Computed values

According to Boltzmann equation in the hybrid HSE06, with Y's mass set to 157.2, Y₃Gd₅O₁₂ (space group I2₁2₁2₁) (temperature: 300, mass of: Y, mass: 157.2) (remark: without scattering by spins) has a mean lattice thermal conductivity at 300 K by the Boltzmann equation in HSE06, with one element's mass changed of 10.41 W/(m K), a lattice thermal conductivity in its best direction at 300 K by the Boltzmann equation in HSE06, with one element's mass changed of 10.50 W/(m K), a lattice thermal conductivity in its worst direction at 300 K by the Boltzmann equation in HSE06, with one element's mass changed of 10.29 W/(m K), a ratio of the best direction's lattice thermal conductivity to the worst's at 300 K by the Boltzmann equation in HSE06, with one element's mass changed of 1.02, a mean lattice thermal conductivity with one isotope of each element at 300 K by the Boltzmann equation in HSE06, with one element's mass changed of 10.46 W/(m K) and a lattice thermal conductivity along a at 300 K by the Boltzmann equation in HSE06, with one element's mass changed of 10.50 W/(m K).
According to HSE06, Sn₃Se₄ (space group R3̄m) has a calculated band gap of 0.00 eV.
According to r2SCAN, AgPd₇ (space group Fm3̄m) has a shear modulus of 54 GPa and a Young's modulus of 147 GPa.
According to r2SCAN, with independent particles, Pt₅Co₂₄ (space group I4/m) (gap: HSE06, wavelength: 193, period: 100, width: 30, height: 150) has a film's refractive index n at 193 nm of 1.27 and a film's extinction coefficient k at 193 nm of 1.75.
According to Meep, on r2SCAN with the gap of HSE06, V₂F₇ (space group Imma) has a wire-grid extinction ratio at 365 nm of 1.3 dB and a wire-grid transmittance at 365 nm of 83 %.
At the r2SCAN level, ZnPdTm (112̄1) (space group P6̄2m) shows a surface energy of 1.23 J/m².
At the r2SCAN level, the (001) surface of CuHg2AlS4 (space group I-42m) shows an ionization potential of 5.12 eV.
At the r2SCAN+rVV10 level, GdFeO3-type RhBiO₃ shows a shear modulus of 70 GPa and a Young's modulus of 189 GPa.
According to perturbation theory (r2SCAN), Cd₄Se₃S (space group Pmn2₁) has an electronic permittivity, as AMSET was given it of 6.1.
According to r2SCAN, VK₂S₂F (space group P3̄m1) (remark: the magnetic order is undecided) has a net moment of 0.33 μB per atom.
According to r2SCAN+U, CaLaCrTiO6 (space group Pc) has an energy of formation of -3.33 eV per atom.
According to a thermal average over PBEsol's bands (fitted to HSE06's), Zn₂TeSe (space group I4̄2d) has an electrons' conductivity mass on HSE06's bands of 0.131 mₑ.
According to Boltzmann equation in the hybrid HSE06, V₃GaO₈ (space group Cm) has a share of the lattice thermal conductivity that is tunnelling between modes at 300 K by the Boltzmann equation in HSE06 of 11.26 % and a mean width of the phonons, as a share of their frequency, in HSE06 at 300 K of 2.8 %.
According to r2SCAN+rVV10, Na₂AsTe₂ (012) (space group P2₁2₁2₁) has a surface energy of 0.33 J/m².
At the BSE on r2SCAN level, LaSb3O9 (space group Cmcm) shows a linear dichroism of the O K edge of 2.48 Mb and a depth of the O K edge's first peak under the conduction band by the Bethe-Salpeter equation of -0.2 eV.
According to r2SCAN, 6H-MoCr₂Ba₃O₉ has a volume of 13.1 Å³ per atom.
At the r2SCAN level, TiSc₂N₃ (space group Immm) shows a shear modulus of 186 GPa and a Young's modulus of 443 GPa.
According to PBEsol, MAX-phase AlCr₂C has a net moment of 0.00 μB per atom.
According to r2SCAN, Sn₅Cu₃Ba₂ (021) (space group Ibam) has a work function of 3.63 eV.
According to r2SCAN, the (010) surface of Mg5Se4S (space group Cmc21) has a surface energy of 0.52 J/m².
At the Boltzmann equation in the hybrid HSE06 level, Y2O2(O2) (space group C2/m) shows a share of the lattice thermal conductivity that is tunnelling between modes at 300 K by the Boltzmann equation in HSE06 of 1.16 %, a ratio of the best direction's lattice thermal conductivity to the worst's at 300 K by the Boltzmann equation in HSE06 of 1.18, a lattice thermal conductivity in HSE06 at 300 K in the worst direction of 15.1 W/(m K), a mean width of the phonons, as a share of their frequency, at 300 K by the Boltzmann equation in HSE06 of 1.23 % and a mean lattice thermal conductivity at 300 K by the Boltzmann equation in HSE06 of 16.93 W/(m K).
According to r2SCAN, Ru2Ge (space group Pnma) has a spin polarisation of the current, negative for the minority spin of 0.00 %, a lowest plasma frequency of any direction of 2.66 eV, a highest plasma frequency of any direction of 4.35 eV, a resistivity times mean free path of 13.0 10⁻¹⁶ Ω m², a resistivity times mean free path, along the best axis of 8.7 10⁻¹⁶ Ω m² and a resistivity times mean free path, along the worst axis of 18.0 10⁻¹⁶ Ω m².
At the HSE06, with a core hole and no reference level, A-type La₂O₃ (element: O) shows a mean O 1s binding energy with a core hole in HSE06 of 525.82 eV.
At the r2SCAN level, Sr₂As₂O₇ (space group C2/m) shows an energy of formation of -2.24 eV per atom.